LaMgIn4O8 (R3m) | DFT (r2SCAN) | avg. Bader charge (La) 2.09 e | avg. Bader charge (Mg) 1.76 e | avg. Bader charge (In) 1.79 e | avg. Bader charge (O) -1.37 e
ZrCu2 (Cmcm) | DFT (r2SCAN) | avg. Bader charge (Zr) 1.34 e | avg. Bader charge (Cu) -0.67 e
tetragonal Ba$_{3}$YIn$_{4}$ (#123) | DFT (r2SCAN) | avg. Bader charge (Ba) 1.11 e | avg. Bader charge (Y) 1.48 e | avg. Bader charge (In) -1.20 e
monoclinic Fe$_{3}$Pd$_{6}$Al (#11) | DFT (r2SCAN) | avg. Bader charge (Fe) 0.66 e | avg. Bader charge (Pd) -0.63 e | avg. Bader charge (Al) 1.82 e
monoclinic Sc$_{4}$Mg$_{3}$Bi (#12) | DFT (r2SCAN) | avg. Bader charge (Sc) 0.77 e | avg. Bader charge (Mg) -0.33 e | avg. Bader charge (Bi) -2.12 e
orthorhombic IrPd$_{2}$Zn$_{8}$ (#71) | DFT (r2SCAN) | avg. Bader charge (Ir) -1.14 e | avg. Bader charge (Pd) -0.73 e | avg. Bader charge (Zn) 0.33 e
cubic PtRh$_{5}$Te$_{8}$ (#216) | DFT (r2SCAN) | avg. Bader charge (Pt) -0.53 e | avg. Bader charge (Rh) -0.22 e | avg. Bader charge (Te) 0.20 e
monoclinic Tl$_{2}$CeNp$_{2}$S$_{6}$ (#12) | r2SCAN+rVV10 | avg. Bader charge (Tl) 0.62 e | avg. Bader charge (Ce) 1.91 e | avg. Bader charge (Np) 1.92 e | avg. Bader charge (S) -1.17 e
rhombohedral MgHf$_{2}$ZrIr$_{4}$ (#166) | DFT (r2SCAN) | avg. Bader charge (Mg) 1.62 e | avg. Bader charge (Hf) 1.82 e | avg. Bader charge (Zr) 1.81 e | avg. Bader charge (Ir) -1.76 e
UTl$_2$Te$_3$ (C2/m) | r2SCAN+rVV10 | avg. Bader charge (Tl) 0.46 e | avg. Bader charge (U) 1.73 e | avg. Bader charge (Te) -0.88 e
tetragonal Tb$_{3}$Ga$_{2}$ (#140) | DFT (r2SCAN) | avg. Bader charge (Tb) 1.28 e | avg. Bader charge (Ga) -1.92 e
orthorhombic KAgAmTe$_{3}$ (#63) | r2SCAN+rVV10 | avg. Bader charge (K) 0.81 e | avg. Bader charge (Ag) 0.01 e | avg. Bader charge (Am) 1.47 e | avg. Bader charge (Te) -0.76 e
trigonal ordered Ba$_{0.5}$Sr$_{0.5}$AgAs (#164) | r2SCAN+rVV10 | avg. Bader charge (Ba) 1.33 e | avg. Bader charge (Sr) 1.44 e | avg. Bader charge (Ag) -0.23 e | avg. Bader charge (As) -1.15 e
K2ThF7 (C2/c) | DFT (r2SCAN) | avg. Bader charge (K) 0.91 e | avg. Bader charge (Th) 3.02 e | avg. Bader charge (F) -0.69 e
monoclinic Na$_{2}$Fe(AsO$_{4}$)(CO$_{3}$) (#11) | r2SCAN+U | avg. Bader charge (Na) 0.90 e | avg. Bader charge (Fe) 1.97 e | avg. Bader charge (C) 2.37 e | avg. Bader charge (As) 2.85 e | avg. Bader charge (O) -1.28 e
rhombohedral K$_{3}$AgMgCl$_{6}$ (#166) | r2SCAN+rVV10 | avg. Bader charge (K) 0.87 e | avg. Bader charge (Ag) 0.60 e | avg. Bader charge (Mg) 1.73 e | avg. Bader charge (Cl) -0.82 e
rhombohedral Ra$_{2}$AcSbO$_{6}$ (#148) | DFT (r2SCAN) | avg. Bader charge (Ra) 1.62 e | avg. Bader charge (Ac) 2.23 e | avg. Bader charge (Sb) 3.01 e | avg. Bader charge (O) -1.41 e
Mo4Ir5Zn (P4/mmm) | DFT (r2SCAN) | avg. Bader charge (Mo) 0.91 e | avg. Bader charge (Ir) -0.82 e | avg. Bader charge (Zn) 0.49 e
RbPO3 (Pnma) | DFT (r2SCAN) | avg. Bader charge (Rb) 0.91 e | avg. Bader charge (P) 3.85 e | avg. Bader charge (O) -1.58 e
orthorhombic YSc$_{2}$RhPd$_{2}$Sn$_{3}$ (#38) | DFT (r2SCAN) | avg. Bader charge (Y) 1.66 e | avg. Bader charge (Sc) 1.59 e | avg. Bader charge (Rh) -1.21 e | avg. Bader charge (Pd) -1.44 e | avg. Bader charge (Sn) -0.25 e
AgAu5 (P4/mmm) | DFT (r2SCAN) | avg. Bader charge (Ag) 0.23 e | avg. Bader charge (Au) -0.05 e
Ba12In3O4 (Im-3) | r2SCAN+rVV10 | avg. Bader charge (Ba) 1.04 e | avg. Bader charge (In) -2.17 e | avg. Bader charge (O) -1.50 e
Rh3ZnAl2 (P4/mmm) | DFT (r2SCAN) | avg. Bader charge (Rh) -1.55 e | avg. Bader charge (Zn) 0.45 e | avg. Bader charge (Al) 2.10 e
cubic PtCuAl$_{2}$ (#225) | DFT (r2SCAN) | avg. Bader charge (Pt) -3.42 e | avg. Bader charge (Cu) -0.55 e | avg. Bader charge (Al) 1.99 e